PBE run on Ge1 O4 Si1 (Cc) finished: calculated band gap = 4.33 eV
MS2 run on thallium hydride (TlH), freestanding sheet finished: calculated band gap = 0.00 eV
HSE06@PBE run on Ag2 Na1 S4 Sb1 (I-42m) finished: calculated band gap = 1.65 eV
WC run on Cd1 Ge1 Mg1 O6 Sn1 (R3) finished: calculated band gap = 1.59 eV
PBE run on CaBe2Ge2 (P4/nmm), (100) surface, 6.0 Å film finished: calculated band gap = 0.00 eV
PBEsol run on Hf1 O12 Pb4 Sn2 Zr1 (Amm2) finished: calculated band gap = 1.88 eV
PBE+D4 run on GaSb, (11-20) film, about 8 Å thick finished: calculated band gap = 0.96 eV
LDA run on Al3 As1 P1 Sb1 (P3m1) finished: calculated band gap = 0.50 eV